First-principles data

zinc and zirconium co-doped zinc blende AlN, 8.33 at.% Zn and 8.33 at.% Zr on the cation sublattice (stress-free, one quasi-random Al40Zn4Zr4N48 cell) was studied in DFT (LDA) (remark: not checked against measurements), where its lattice constant a equals 4.406 angstrom.

Within PBE0-D3(BJ)/SMD//B3LYP-D4, the aqueous cleavage of the Ge-Ge bond of Ge(GeH3)F2-GeH3 (a cluster model of germanium) by HF (3 further explicit waters, etchant at 1 mol/L, direct path with no adduct) (remark: this method missed its lab check; the vibrations don't confirm a saddle) is found to have a Gibbs energy of the first transition state relative to the separated reactants (Ge-F forms, Ge-Ge breaks and 2 H transfers, 25 °C) of 149.5 kJ/mol.

the reaction AlHF* → AlF* + H* on Ru(0001) was studied in rev-vdW-DF2 (remark: this method puts whole depositions too far uphill), where its ΔE of reaction with adsorbates at infinite separation equals -0.08 eV.

Within r2SCAN ΔSCF on r2SCAN+rVV10 geometries, a C atom (in C5HF6O2; bonded to 3 F and C; one of 2 alike) of reacted hexafluoroacetylacetone (enol) (split into C5HF6O2 (on In and Zn) and H (on O)) on pristine surface of amorphous InGaZnO4 (coverage 0.86 per nm²) (remark: not checked against measurements; one small patch, and a learned potential made the glass; other products may be lower; less sure, as electrons probably drifted into a level that the hole pulls down) is found to have a C 1s core-level shift with respect to the C atom of gaseous hexafluoroacetylacetone that is bonded to 3 F and C and lies 1.32, 1.34, 1.35 and 1.54 Å from its heavy neighbours of -0.64 eV and a final-state (screening) part of the C 1s shift (relative to C bonded to 3 F and C in gaseous Hhfac, 1.32, 1.34, 1.35 and 1.54 Å from its heavy neighbours) of -1.10 eV.

Ta(CH3O)N adsorbed on N-terminated ε-TaN(10-11) was studied in rev-vdW-DF2, where its d(Ta–N) in the adsorbate equals 1.91 angstrom.

Within scalar-relativistic PBE0, an isolated pair of neutral Cr and Sn atoms (lowest electronic state found, relative to the separate atoms) (remark: not checked against measurements) is found to have an interaction energy at a separation of 0.3 Å of 7746.8 eV, an interaction energy at a separation of 0.35 Å of 5218.8 eV, an interaction energy at a separation of 0.4 Å of 3650.2 eV, an interaction energy at a separation of 0.45 Å of 2641.8 eV, an interaction energy at a separation of 0.5 Å of 1952.6 eV and an interaction energy at a separation of 0.6 Å of 1058.4 eV.

Within DD-r2SCAN, Y_Al-V_Al in wurtzite AlN (net spin 2 μB at charge -1 and 1 μB at charge -2, in a metastable form at charge -1) (remark: such values missed their lab check) is found to have an Eem^vert (e⁻ capture, initial q = -1) of 3.05 eV, a vertical photoionization energy for electron emission from charge state -2 of 4.70 eV, a vertical emission energy for radiative hole capture at charge state -2 of 1.95 eV and a vertical photoionization energy for hole emission from charge state -1 of 3.59 eV.

The reaction HfCp(OMe)3 → Hf(C5H5)(OMe)2* + OMe* (HfCp(OMe)3 = (cyclopentadienyl)trimethoxohafnium) on amorphous WO3 slab with a surface OH density of 4.1 per nm², modeling the native oxide on tungsten (1.46 nm² cell) was studied in rev-vdW-DF2//r2SCAN+rVV10 (remark: r2SCAN+rVV10 missed its lab check on barriers; a lower path may exist; a structure isn't fully relaxed; one patch of a glass that a learned potential made; other bonds change too; the adsorbed molecule has a nearly broken bond), where its ΔE‡ (from the adsorbed state) equals 0.41 eV.

gaseous OsO (name: osmium monoxide) was studied in ωB97M-V//ωB97X-D3(BJ), where its Os 6s weight in the excess-electron MO of the relaxed anion equals 79 %, its Os 5d weight in the excess-electron MO of the relaxed anion equals 15 %, its contribution from outside the free atoms' occupied shells to the extra electron's orbital in the optimised anion equals 4 % and its r_rms of the extra electron's orbital in the relaxed anion equals 1.9 angstrom.

Within transition-state theory with Eckart tunneling on ωB97M-V//ωB97X-D3(BJ), the gas-phase ligand exchange RhH(CO)4 + SiH2Cl2 → RhCl(CO)4 + SiH3Cl (remark: not checked against measurements; part of the path wasn't followed, so the barrier may be higher) is found to have a log10 of the per-collision reaction probability at 100 °C in the high-pressure limit of -24.4, a log10 of the per-collision reaction probability at 200 °C in the high-pressure limit of -20.3, a log10 of the per-collision reaction probability at 300 °C in the high-pressure limit of -17.6 and a log10 of the per-collision reaction probability at 400 °C in the high-pressure limit of -15.7.

Within transition-state theory on optB88-vdW//r2SCAN+rVV10, the reaction [C2H3O2]* + HfI4 → I* + [C2H3O2]HfI3* at a full inhibitor layer of acetic acid (bound by AcOH → C2H3O2* + ½ H2; 6.7 per nm²), less one molecule per cell, on bare Cu(111) (1.48 nm² cell, gas at 10 Pa) (remark: not checked against measurements; from a constrained structure, not a true saddle; the top may be a constrained point on the way into the layer; with estimated vibrations) is found to have a common logarithm of the forward reaction rate coefficient (per second, from the adsorbed state) at 250 °C of 5.4.

Within DFT (r2SCAN), an In atom (bonded to 5 O; to 6 O without the defect; 3.45 Å from the defect) at an O vacancy (charge 0; the missing O was bonded to 1 In, 1 Ga and 1 Zn; nearest metals Zn at 1.5 Å, Ga at 1.7 Å, In at 2.7 Å, Zn at 3.2 Å and Zn at 3.4 Å) in amorphous multicomponent oxide with In, Ga and Zn cations in a mole ratio of 5:1:6 (remark: not checked against measurements; a learned potential made the glass; it may ionize in a larger cell; with the core hole its sign may differ) is found to have an initial-state indium 1s core-electron binding energy minus its mean value in the film without defects of -0.15 eV and an initial-state In 1s core-level shift (CLS) from the same atom's binding energy in the pristine structure of -0.17 eV.

Within r2SCAN-D4//ωB97X-D3(BJ), the gas-phase dissociative electron attachment e⁻ + InCl2(StBu) → InCl(StBu) + Cl⁻ (remark: not checked against measurements) is found to have a thermochemical reaction threshold ΔE(0 K) of 0.19 eV.

Within PBEsol ΔSCF on r2SCAN+rVV10 geometries, a surface Si atom (bonded to 2 Si and 5 Ti; 2.2 Å below the surface's top heavy atom; one of 16 alike) of bare, unpassivated (001) surface of the C54 polymorph of TiSi2 (remark: its lab check passed, but had no case like this; the thin slab distorts; the surface is metastable, as it has a lower form) is found to have a Si 2p3/2 core-level binding energy (CLBE, Fermi-level reference, aligned to one measured peak) of 99.29 eV and a XPS chemical shift of Si 2p3/2 from the substrate component of 0.13 eV.

S in place of one Ta atom 0.8 Å below the Si-terminated TaSi2(10-12) surface (S relaxes off the site) was studied in rev-vdW-DF2 (remark: metastable, as the impurity lies lower away from the site), where its height of S relative to the top atomic plane of the clean surface equals 1.21 angstrom, its S displacement from the ideal lattice site equals 2.24 angstrom, its nearest-neighbor S–Si distance equals 2.19 angstrom, its AIM atomic charge q_S equals -1.08 e and its maximum host-atom displacement equals 0.85 angstrom.

The point defect Mg_i in h-BN (space group P63/mmc) (with the pure elements as reservoirs) was studied in r2SCAN+rVV10 with HSE06 band edges (remark: a lower state may be missing; an unsure finite-size correction; not checked against measurements), where its formation energy with the Fermi level at midgap equals 2.73 eV and its preferred defect charge q with the electron chemical potential at mid-gap equals 2 e.

Within r2SCAN+rVV10, a full inhibitor layer of butanethiol (bound by BuSH + OH* → C4H9S* + H2O) on Mo native oxide, modeled as a-MoO3 with 4.1 OH/nm² (1.46 nm² cell, 4.1 molecules per nm²) (remark: one patch of a glass that a learned potential made; the full layer is unfavourable at 200 °C and 100 Pa; this layer may not form) is found to have a maximum pinhole diameter after loss of the most weakly bound molecule of 2.8 angstrom, a fraction of the surface shadowed by the molecules' van der Waals spheres of 0.89, a largest gap diameter of 1.7 angstrom and a mean top-atom height of the adsorbed molecules above the surface of 4.1 angstrom.

Within ωB97M-V//ωB97X-D3(BJ), the gas-phase ion-pair formation e⁻ + As(OMe)3 → As(OMe)2⁺ + OCH3⁻ + e⁻ (remark: not checked against measurements) is found to have a thermochemical reaction threshold ΔE(0 K) of 8.72 eV.

Within transition-state theory on ωB97M-V//r2SCAN+rVV10, the reaction O-[C8H11O2Si]* + HfCl4 → O-HfCl3* + [C8H11O2Si]Cl at a full inhibitor layer of trimethoxy(phenyl)silane (bound by SiPh(OMe)3 + H* → SiC8H11O2* + CH4O; 2.1 per nm²) on non-crystalline SiO2 with 4.1 surface OH groups per square nanometer (1.45 nm² cell, gas at 10 Pa) (remark: not checked against measurements; one patch of a glass that a learned potential made; the slab has a lower form; with estimated vibrations) is found to have a lg(r_net / s⁻¹) per site, competing pathways excluded, T = 150 °C of -17.6, a lg(r_net / s⁻¹) per site, competing pathways excluded, T = 250 °C of -11.8 and a lg(r_net / s⁻¹) per site, competing pathways excluded, T = 350 °C of -9.1.

Within DD-r2SCAN, Si-vacancy-assisted migration of Si-site C in c-Si (path: the lowest for long-range travel, charge -1) (remark: a rival form or path lies close; the same calculation in r2SCAN missed its lab check) is found to have a migration volume ΔVm = ∂Em/∂P of -7.6 Å^3, a dE_m/dε for in-plane biaxial strain, (001) plane (ε > 0 in tension, min. over orientations) of -200 meV/%, a dE_m/dε for in-plane biaxial strain, (001) plane (ε > 0 in tension, max. over orientations) of 285 meV/%, a lowest (signed) strain coefficient of the migration energy among orientations, under uniaxial tension along [110] of -189 meV/% and a highest change in migration barrier per unit tensile strain over all orientations, uniaxial stress along [110] of 265 meV/%.

Within DFT (r2SCAN), NiWP2 (space group P63/mmc) (r2SCAN structure) is found to have a ⟨vF⟩ of 5.27 ×10⁵ m/s.

Within r2SCAN + Landauer transport, the fcc Rh Σ5(001) twist GB with C solute (interstitial, 2.77 solute atoms per nm²) (remark: this method missed its lab check on pure metals' clean boundaries; may not be converged) is found to have a ΔγGB (specific resistance change from the clean GB) of 0.057 fΩ m², a Sharvin-corrected specific resistance of 0.455 fΩ m², a mean electron reflectance of 52.0 % and a G/A (Landauer) of 1.142 ×10¹⁵ S/m².

CO adsorbed on (111)-oriented NiSi with Ni/Si termination after predeposition of 13.0 Si atoms/nm² (1.16 nm² cell) was studied in r2SCAN+rVV10//rev-vdW-DF2 (remark: the same calculation in rev-vdW-DF2 missed its lab check on clean surfaces), where its energy of adsorption (negative = exothermic) equals -0.29 eV and its change in adsorption energy relative to the clean surface (positive = weaker binding) equals 0.78 eV.

Within ωB97M-V/SMD//B3LYP-D4, Ge–O bond cleavage in GeH3-OH by F⁻ in aqueous solution (3 further explicit waters, etchant at 1 mol/L, associative path) (remark: this method missed its lab check; rough, as its top isn't a saddle) is found to have a ΔE‡_elec(gas) contribution to ΔG‡ (25 °C) of 5.8 kJ mol⁻¹, an implicit-solvent correction to the activation free energy at 25 °C of 31.2 kJ mol⁻¹, a zero-point energy contribution to the Gibbs free energy of activation at 25 °C of 1.2 kJ mol⁻¹, a thermal enthalpy correction to ΔG‡ (excluding ZPE) at 25 °C of -0.2 kJ mol⁻¹ and an entropic barrier −TΔS‡ at 25 °C of 47.0 kJ mol⁻¹.

Within transition-state theory with Eckart tunneling on ωB97M-V//ωB97X-D3(BJ), the gas-phase silylation TiBr4 + Si2H6 → Ti(SiH3)Br3 + SiH3Br (remark: not checked against measurements) is found to have a log10 of the per-collision reaction probability at 100 °C in the high-pressure limit of -27.6, a log10 of the per-collision reaction probability at 200 °C in the high-pressure limit of -22.8, a log10 of the per-collision reaction probability at 300 °C in the high-pressure limit of -19.7 and a log10 of the per-collision reaction probability at 400 °C in the high-pressure limit of -17.4.

Within RPBE//r2SCAN+rVV10, the reaction Ga* + 3 F* + Ga(NMe2)3(g) → Ga vacancy + GaF2(NMe2)(g) + GaF(NMe2)2(g) at a top Ga atom (originally bonded to 5 F) on GaF3(01-12) at its fivefold site (2.01 nm² cell) (remark: r2SCAN+rVV10 missed its lab check on which materials etch) is found to have an overall ΔE per removed atom of 1.69 eV.

Within HSE06 ΔSCF on r2SCAN+rVV10 geometries, a C atom (bonded to 2 H, N and C) of gaseous ethylamine (EtNH2) (isolated molecule) is found to have a C 1s binding energy (referenced to the vacuum level, calibrated to one measured line) of 291.54 eV and a ΔBE(C 1s) vs. gas-phase CH4 (reference C bonded to 4 H) of 0.70 eV.

Within HSE06 ΔSCF on r2SCAN+rVV10 geometries, a surface Ga atom (bonded to 3 N, and to Cl of the adsorbate; 0.2 Å below the adsorbate-free surface's top heavy atom) beside reacted SiMe3Cl (split into C2H6ClSi (on Ga and N) and CH3 (on Ga)) on bare GaN(10-10) (coverage 1.01 per nm²) (remark: its lab check passed, but had no case like this; other products may be lower) is found to have a XPS chemical shift of Ga 2p3/2 from the substrate component of 0.49 eV.

Within HSE06 on r2SCAN geometries, an O atom (neighbours In at 2.06 Å (which has 6 O), In at 2.09 Å (4 O), In at 2.12 Å (6 O); 3.33 Å from the defect) at an O vacancy holding one H (charge 0; as H on metal; the missing O was bonded to 2 In and 2 Ga; nearest metals In at 1.7 Å, Zn at 1.8 Å, Ga at 2.2 Å, Ga at 3.2 Å and Ga at 3.6 Å) in amorphous In-Ga-Zn oxide (In:Ga:Zn = 2:3:1) (remark: a learned potential made the glass; it may ionize in a larger cell; this form is never the stable one in HSE06) is found to have a l = 0 component of the spin population in the atom's PAW augmentation sphere of 0.007 electrons and an α minus β p-electron population in the atom's PAW sphere of 0.052 electrons.

NbIr (space group Pmma) (r2SCAN structure, axes b < c < a) was studied in DFT (PBEsol), where its ⟨vF⟩ equals 5.16 ×10⁵ m/s.

the reaction AlHCl* → AlH* + Cl* on Al-terminated θ-CuAl2(001) was studied in r2SCAN+rVV10//rev-vdW-DF2 (remark: this method puts whole depositions too far uphill), where its ΔE of reaction with adsorbates at infinite separation equals 0.12 eV.

Within rev-vdW-DF2//r2SCAN+rVV10, MoCl5 adsorbed on a full inhibitor layer of acetylacetone (enol) (bound by Hacac + OH* → C5H7O2* + H2O; 3.1 per nm²) on amorphous Ta2O5 with 4.7 OH per nm² (1.27 nm² cell) (remark: not checked against measurements; one patch of a glass that a learned potential made; the slab has a lower form) is found to have an adsorption energy of the intact molecule, negative when bound of -0.86 eV.